crystal; system; theory; remark; result
ZrO2:(Sc,H) in the polar Pca2₁ phase, 3.12% cation-site Sc and 1.56% anion-site H; stress-free, one quasi-random Zr31ScO63H cell, single domain, axis 1 the long one and 3 along the polarization as counted from fluorite; DFT (r2SCAN); not checked against measurements; "piezoelectric modulus e33 -1.38 C m⁻²; piezoelectric modulus e31 -1.84 C m⁻²; piezoelectric modulus e32 -1.83 C m⁻²; piezoelectric modulus e15 -0.30 C m⁻²; piezoelectric modulus e24 0.69 C m⁻²"
a single Mn adatom on W(110) under 3% of biaxial compression; -; r2SCAN+rVV10; -; "shortest interatomic distance to W at the top of the lowest hopping barrier 2.58 Å; adatom height at the transition state of the easiest hop, relative to the clean surface's outermost atom 2.19 Å; Bader partial charge at the lowest-barrier hop's transition state 0.38 e; magnitude of the Hirshfeld atomic spin population N↑ − N↓ of the adatom at the easiest hop's saddle point 4.37 Bohr magnetons"
the reaction SiH3CH3* → SiH2CH3* + H* on Ni/Si-terminated NiSi(111) precovered with 6.9 Cl per nm²; 1.16 nm² cell; r2SCAN+rVV10//rev-vdW-DF2; "not checked against measurements; the layer rearranges into a higher form than its reference, and a lower one may exist"; reaction energy with each species adsorbed separately -0.36 eV
amorphous Ga-Zn oxide (Ga:Zn = 2:1); "Ga atom (bonded to 4 O; 3.51 Å from the defect) at an O vacancy (charge 0; the missing O was bonded to 2 Ga and 1 Zn; nearest metals Ga at 1.5 Å, Ga at 1.6 Å, Zn at 3.3 Å, Ga at 3.3 Å and Ga at 3.5 Å)"; DFT (r2SCAN); "not checked against measurements; a learned potential made the glass; with the core hole its sign may differ"; "Ga 1s binding energy shift without final-state effects, relative to the Ga average in the defect-free film -0.48 eV; initial-state contribution to the Ga 1s binding energy shift, referenced to the same atom with no defect present -0.17 eV"